In experiments on SnS2 (CdI2 type (C6), P-3m1), the smallest direct gap is 2.88 eV (direct transition, optical absorption). According to evGW0@r2SCAN, 4H-SnS2 [P63mc] has a calculated smallest direct gap of 2.678 eV.
According to HSE06, NaCaLuH6 [P-6] (at 10 GPa) has a calculated smallest direct gap of 4.824 eV.
According to MS2, RbO4Cl [I-42m] has a calculated smallest direct gap of 6.363 eV.
Experimentally, GaAs (F-43m) has a band gap of 1.42 eV (zincblende, 298 K). According to r2SCANh, zinc-blende GaAs [F-43m] has a calculated smallest direct gap of 1.557 eV.